Calculated properties

## ordered TlCl0.4Br0.6 [C2/m]
r2SCAN meta-GGA results
formation energy from the elements: -1.1 eV atom⁻¹

## La2ZnSi [Pmc21]
r2SCAN meta-GGA results
formation energy from the elements: -0.6 eV atom⁻¹